First-principles data

S-adsorbed Mo(110) (θ = 1.2 S/nm², initially adsorbate-free surface), A = 0.84 nm² per surface cell by rev-vdW-DF2//r2SCAN+rVV10 (remark: r2SCAN+rVV10 missed its lab check on level shifts) -> work function 4.86 eV, change in work function from the unmodified surface 0.08 eV